First-principles data

r²SCANh predicts that Zn4MnSe4Te [I-4] has a computed energy band gap of 2.14 eV.

mBJ predicts that ordered In2Si1.5Ge0.5O7 [R-3m] has a computed energy band gap of 3.89 eV.

PET-OMat-S (machine-learned potential) gives the Hf-Cr-Ga compound HfCr4Ga3 [P4/mmm] a volume per atom of 14.9 Å³/atom.

r2SCAN meta-GGA gives the scandium gallium silicide ScGaSi2 [P-3m1] a ΔEf of -0.31 eV/atom.

DFT (PBEsol) predicts that the silver chromium telluride AgCrTe2 [R-3m] has a frequency of the lowest Γ-point optical mode (negative values denote imaginary frequencies) of 43.69 1/cm.

revTPSS gives ordered HgTe0.5S0.5 [P4/mmm] a density of states N(E) averaged over approximately EF ± 0.2 eV of 0.498 states/eV per atom and an average vF of 6.159 10⁵ m/s.

r2SCAN meta-GGA predicts that BI3 [P63/m] (at 4 GPa) has a computed energy band gap of 2.52 eV.

revM06 gives ZnInGaSe3Te [P1] a computed energy band gap of 3.42 eV.